First-principles data

Ni<sub>4</sub>S (P-42<sub>1</sub>c) | DFT (r2SCAN) | average Bader charge of Ni: 0.17 e | average Bader charge of S: -0.69 e
FRbSe<sub>2</sub>Th (P2<sub>1</sub>/m) | r2SCAN+rVV10 | average Bader charge of Rb: 0.85 e | average Bader charge of Th: 2.39 e | average Bader charge of Se: -1.23 e | average Bader charge of F: -0.79 e
Ba4SnP (C2/c) | DFT (r2SCAN) | average Bader charge of Ba: 1.06 e | average Bader charge of Sn: -2.29 e | average Bader charge of P: -1.96 e
SrNiSb (C2/m) | r2SCAN+rVV10 | average Bader charge of Sr: 1.38 e | average Bader charge of Ni: -0.45 e | average Bader charge of Sb: -0.93 e
P<sub>2</sub>PtSr<sub>2</sub> (C2/m) | DFT (r2SCAN) | average Bader charge of Sr: 1.42 e | average Bader charge of Pt: -0.89 e | average Bader charge of P: -0.97 e
Y3AgSiS7 (P63) | DFT (r2SCAN) | average Bader charge of Ag: 0.22 e | average Bader charge of Y: 2.05 e | average Bader charge of Si: 2.71 e | average Bader charge of S: -1.30 e
C<sub>12</sub>H<sub>19</sub>N<sub>3</sub>O<sub>3</sub> (P2<sub>1</sub>) | r2SCAN+rVV10 | average Bader charge of C: 0.31 e | average Bader charge of H: 0.20 e | average Bader charge of O: -1.28 e | average Bader charge of N: -1.23 e
C<sub>10</sub>H<sub>12</sub>N<sub>2</sub>O<sub>10</sub>S<sub>2</sub>Zn (P2<sub>1</sub>/c) | r2SCAN+rVV10 | average Bader charge of N: -1.38 e | average Bader charge of H: 0.37 e | average Bader charge of Zn: 1.45 e | average Bader charge of C: 0.34 e | average Bader charge of O: -1.34 e | average Bader charge of S: 3.43 e
TiRhSi (P-62m) | DFT (r2SCAN) | average Bader charge of Ti: 1.47 e | average Bader charge of Rh: -1.22 e | average Bader charge of Si: -0.25 e
Fe<sub>3</sub>Pt<sub>4</sub>Ta<sub>2</sub> (C2/m) | DFT (r2SCAN) | average Bader charge of Ta: 1.48 e | average Bader charge of Fe: 0.40 e | average Bader charge of Pt: -1.04 e
CoGaS<sub>7</sub>Sm<sub>3</sub> (P6<sub>3</sub>) | DFT (r2SCAN) | average Bader charge of Sm: 1.98 e | average Bader charge of Co: 0.94 e | average Bader charge of Ga: 1.32 e | average Bader charge of S: -1.17 e
P<sub>4</sub>Sn<sub>3</sub> (C2/m) | DFT (r2SCAN) | average Bader charge of Sn: 0.94 e | average Bader charge of P: -0.70 e
LaO<sub>12</sub>P<sub>2</sub>STa (Cc) | DFT (r2SCAN) | average Bader charge of La: 2.36 e | average Bader charge of Ta: 3.13 e | average Bader charge of P: 3.90 e | average Bader charge of S: 4.14 e | average Bader charge of O: -1.45 e
Ba<sub>2</sub>IrN<sub>2</sub>Pt (Pmmm) | DFT (r2SCAN) | average Bader charge of Ba: 1.37 e | average Bader charge of Pt: -0.10 e | average Bader charge of Ir: -0.16 e | average Bader charge of N: -1.24 e
CrTeCl (P3m1) | r2SCAN+rVV10 | average Bader charge of Cr: 1.17 e | average Bader charge of Te: -0.49 e | average Bader charge of Cl: -0.68 e
rhombohedral CeMn4S8 (#166) | DFT (r2SCAN) | average Bader charge of Ce: 1.97 e | average Bader charge of Mn: 1.34 e | average Bader charge of S: -0.91 e
C<sub>8</sub>H<sub>4</sub>IMnO<sub>3</sub> (P2<sub>1</sub>2<sub>1</sub>2<sub>1</sub>) | r2SCAN+rVV10 | average Bader charge of Mn: 1.04 e | average Bader charge of H: 0.13 e | average Bader charge of C: 0.24 e | average Bader charge of O: -1.23 e | average Bader charge of I: 0.21 e
C<sub>14</sub>H<sub>23</sub>NOSi (P-1) | r2SCAN+rVV10 | average Bader charge of N: -1.29 e | average Bader charge of H: 0.01 e | average Bader charge of Si: 3.03 e | average Bader charge of C: -0.05 e | average Bader charge of O: -1.40 e
AgCa<sub>4</sub>Pd<sub>2</sub> (Cm) | DFT (r2SCAN) | average Bader charge of Ca: 1.28 e | average Bader charge of Pd: -1.82 e | average Bader charge of Ag: -1.49 e
Mn<sub>2</sub>NbPt (P4/mmm) | DFT (r2SCAN) | average Bader charge of Nb: 0.75 e | average Bader charge of Mn: 0.39 e | average Bader charge of Pt: -1.54 e
P<sub>2</sub>Rb<sub>2</sub>S<sub>7</sub>Y (C2) | r2SCAN+rVV10 | average Bader charge of Rb: 0.84 e | average Bader charge of Y: 2.05 e | average Bader charge of P: 1.52 e | average Bader charge of S: -0.97 e
Cs<sub>3</sub>PaPu<sub>2</sub>Te<sub>6</sub> (C2/m) | r2SCAN+rVV10 | average Bader charge of Cs: 0.76 e | average Bader charge of Pa: 1.92 e | average Bader charge of Pu: 1.53 e | average Bader charge of Te: -1.21 e
NiO<sub>6</sub>Sr<sub>2</sub>Te (I4/m) | r2SCAN+U | average Bader charge of Sr: 1.64 e | average Bader charge of Ni: 1.41 e | average Bader charge of Te: 3.43 e | average Bader charge of O: -1.35 e
C<sub>8</sub>H<sub>12</sub>N<sub>6</sub>O<sub>4</sub> (P2<sub>1</sub>/c) | r2SCAN+rVV10 | average Bader charge of C: 0.95 e | average Bader charge of H: 0.28 e | average Bader charge of O: -1.26 e | average Bader charge of N: -0.99 e
La<sub>16</sub>Ni<sub>8</sub>O<sub>33</sub> (I-4) | r2SCAN+U | average Bader charge of La: 2.10 e | average Bader charge of Ni: 1.32 e | average Bader charge of O: -1.34 e
Co<sub>2</sub>NiSc<sub>6</sub> (Immm) | DFT (r2SCAN) | average Bader charge of Sc: 1.13 e | average Bader charge of Co: -2.10 e | average Bader charge of Ni: -2.56 e
MoPd2Au (P4/mmm) | DFT (r2SCAN) | average Bader charge of Mo: 0.76 e | average Bader charge of Pd: -0.30 e | average Bader charge of Au: -0.16 e
CoMnRbSe<sub>3</sub> (P2<sub>1</sub>/m) | DFT (r2SCAN) | average Bader charge of Rb: 0.82 e | average Bader charge of Co: 0.71 e | average Bader charge of Mn: 1.18 e | average Bader charge of Se: -0.91 e
AsSe<sub>2</sub> (C2) | r2SCAN+rVV10 | average Bader charge of As: 0.56 e | average Bader charge of Se: -0.28 e
Ag<sub>4</sub>Au<sub>4</sub>Pd<sub>3</sub> (Immm) | DFT (r2SCAN) | average Bader charge of Pd: -0.02 e | average Bader charge of Ag: 0.19 e | average Bader charge of Au: -0.18 e
BiK<sub>3</sub>La<sub>2</sub>Te<sub>6</sub> (C2/m) | r2SCAN+rVV10 | average Bader charge of K: 0.79 e | average Bader charge of La: 1.76 e | average Bader charge of Bi: 0.92 e | average Bader charge of Te: -1.14 e
La2CuAl (P21/m) | DFT (r2SCAN) | average Bader charge of La: 1.07 e | average Bader charge of Cu: -1.86 e | average Bader charge of Al: -0.27 e